Simulation summary

Ag4CoO4 (P42/nmc); r²SCAN (remark: the magnetic order is undecided); max. atomic moment 2.88 μB; Js 0.32 T; magnitude of the spin polarisation of the Fermi-level density of states 73 %; min(E_non-FM) − EFM 0.4 meV per magnetic atom
VAu (P4/mmm); GGA-PBE; net spin moment 0.00 Bohr magnetons per atom
NaMn3Te4 (P63/mmc); r²SCAN (remark: the magnetic order is undecided); max. atomic moment 4.34 μB; Js 0.00 T; magnitude of the spin polarisation of the Fermi-level density of states 0.0 %; min(E_non-FM) − EFM -18 meV per magnetic atom
Li5Fe3N4 (Cmmm); r²SCAN; average volume per atom 9.9 A^3/atom
Nb5W2Re2Sn (R-3m); r²SCAN; average volume per atom 17.1 A^3/atom
MnNi4Pt (Amm2); r²SCAN; formation energy per atom -0.20 eV/atom
ScBN2 (I-42d); r²SCANh; formation energy per atom -1.30 eV/atom
Rb2SeF6 (Fm-3m); HSE; theoretical lowest direct bandgap 5.75 eV
CsPd4Sb2 (Cmmm); r²SCAN+rVV10; formation energy per atom -0.40 eV/atom
Rh5Pt3Ge4 (Pm); r²SCAN; mass density 13.30 g cm⁻³; energy above the convex hull of competing phases 9 meV/atom; cohesion energy 5.42 eV/atom; density of states at the Fermi level 0.53 per eV per atom
NaMn2ScO6 (P21/m); HSE; theoretical lowest direct bandgap 3.07 eV
LuPdPb (P-62m); r²SCAN; average volume per atom 21.7 A^3/atom
Sr2Mg2Mn2Sn3 (I4mm); r²SCAN; theoretical energy gap 0.00 eV
Li3Cr2Os3O12 (R3); r²SCAN; formation energy per atom -1.73 eV/atom
RuBrCl7 (P-1); r²SCAN+rVV10; average volume per atom 26.8 A^3/atom
CsTl2SbTe4 (I-42m); r²SCAN+rVV10; net spin moment 0.00 Bohr magnetons per atom